First-principles data

crystal & case & method & remark & 0 K thermochemical limit for the reaction [eV] \\
\hline
the gas-phase dissociative ionization e⁻ + ZnMe2(py) → ZnMe(py)⁺ + CH3 + 2 e⁻ & py: pyridine & ωB97M-V//ωB97X-D3(BJ) & not checked against measurements & 7.75 \\
gas-phase ion-pair formation e⁻ + InMe3(thf) → InMe3⁻ + THF⁺ + e⁻ & thf: tetrahydrofuran & PBE0-D3(BJ)//ωB97X-D3(BJ) & not checked against measurements & 9.35 \\
the gas-phase dissociative electron attachment e⁻ + Ru(C6H6)(cod) → Ru(C6H6)⁻ + cod & cod: 1,5-cyclooctadiene & r2SCAN-D4//ωB97X-D3(BJ) & not checked against measurements & 3.19 \\
gas-phase ion-pair formation e⁻ + SnCl2(PMe3) → SnCl(PMe3)⁺ + Cl⁻ + e⁻ & - & ωB97M-V//ωB97X-D3(BJ) & not checked against measurements & 6.37 \\
dissociative ionization of gaseous IrO$_{2}$(OH) to IrO$_{2}$⁺ + OH + 2e⁻ by electron impact & - & r2SCAN-D4//ωB97X-D3(BJ) & not checked against measurements & 14.26 \\
gas-phase EI fragmentation pathway MoHF$_{5}$ + e⁻ → MoF$_{5}$ + H⁺ + 2e⁻ & - & ωB97M-V//ωB97X-D3(BJ) & not checked against measurements & 14.51 \\
gas-phase ion-pair formation e⁻ + ReO3Me → ReO2Me⁺ + O⁻ + e⁻ & - & ωB97M-V//ωB97X-D3(BJ) & not checked against measurements & 13.95 \\
gas-phase dissociative electron attachment e⁻ + TiMeCl → TiCl⁻ + CH3 & - & B2GP-PLYP-D3(BJ)//ωB97X-D3(BJ) & not checked against measurements & 1.57 \\
gas-phase dissociative electron attachment e⁻ + PhNO2 → C6H4NO2 (SMILES O=[N+]([O-])c1[c]cccc1) + H⁻ & parent molecule: nitrobenzene & PBE0-D3(BJ)//ωB97X-D3(BJ) & not checked against measurements & 4.19 \\
gas-phase dissociative ionization e⁻ + Ni(C2Me2)(CO)2 → Ni(C2Me2)(CO) + CO⁺ + 2 e⁻ & C2Me2: 2-butyne & r2SCAN-D4//ωB97X-D3(BJ) & not checked against measurements & 15.79 \\
the gas-phase dissociative ionization e⁻ + InH3(SMe2) → InH3 + Me2S⁺ + 2 e⁻ & - & r2SCAN-D4//ωB97X-D3(BJ) & not checked against measurements & 9.09 \\
gas-phase dissociative electron attachment e⁻ + Ta(NEt)F3 → Ta(NEt)F2 + F⁻ & - & r2SCAN-D4//ωB97X-D3(BJ) & not checked against measurements & 3.23 \\
the gas-phase ion-pair formation e⁻ + EtPO3H2 → PO(OH)2⁻ + C2H5⁺ + e⁻ & parent molecule: ethylphosphonic acid & ωB97M-V//ωB97X-D3(BJ) & not checked against measurements & 9.43 \\
dipolar dissociation (DD) channel e⁻ + TaO$_{2}$Br → Br⁻ + [TaO$_{2}$]⁺ + e⁻ (gas phase) & - & B2GP-PLYP-D3(BJ)//ωB97X-D3(BJ) & not checked against measurements & 9.30 \\
gas-phase ion-pair formation e⁻ + FeCpH(CO)2 → FeCp(CO)2⁺ + H⁻ + e⁻ & - & B2GP-PLYP-D3(BJ)//ωB97X-D3(BJ) & not checked against measurements; the double hybrid and the other functionals disagree & 10.06 \\
gas-phase dissociative ionization e⁻ + HiPr-fmd → CH3CHNCHNHCH(CH3)2⁺ + CH3 + 2 e⁻ & parent molecule: N,N'-diisopropylformamidine & B2GP-PLYP-D3(BJ)//ωB97X-D3(BJ) & this method's mean absolute error is over its lab check's limit & 8.64 \\
appearance of Al⁺ from gas-phase AlCl under electron impact (co-products: Cl + 2 e⁻) & - & ωB97M-V//ωB97X-D3(BJ) & not checked against measurements & 10.96 \\
the gas-phase ion-pair formation e⁻ + Si(iPr)F3 → SiF3⁻ + iPr⁺ + e⁻ & - & B2GP-PLYP-D3(BJ)//ωB97X-D3(BJ) & not checked against measurements & 8.96 \\
the gas-phase dissociative electron attachment e⁻ + RuCpCl → RuCl + Cp⁻ & - & CCSD(T)//ωB97X-D3(BJ) & not checked against measurements; some of this molecule's thresholds have a large triples correction & 3.03 \\
gas-phase dissociative electron attachment e⁻ + ReMe4 → ReMe3 + CH3⁻ & - & B2GP-PLYP-D3(BJ)//ωB97X-D3(BJ) & not checked against measurements & 2.76 \\
polar dissociation of an isolated CF$_{3}$CF=CH$_{2}$ molecule to CF$_{3}$CCH$_{2}$⁺ and F⁻ by electron impact & parent molecule: 2,3,3,3-tetrafluoropropene & r2SCAN-D4//ωB97X-D3(BJ) & not checked against measurements & 11.16 \\
dipolar dissociation (DD) channel e⁻ + CHFCl → F⁻ + [CHCl]⁺ + e⁻ (gas phase) & - & ωB97M-V//ωB97X-D3(BJ) & not checked against measurements & 10.61 \\
reaction BF$_{2}$Cl(g) + e⁻ → BFCl⁺(g) + F(g) + 2e⁻ & - & ωB97M-V//ωB97X-D3(BJ) & not checked against measurements & 15.00 \\
the gas-phase dissociative ionization e⁻ + RuCl(NH2) → Ru(NH2) + Cl⁺ + 2 e⁻ & - & r2SCAN-D4//ωB97X-D3(BJ) & not checked against measurements & 17.29 \\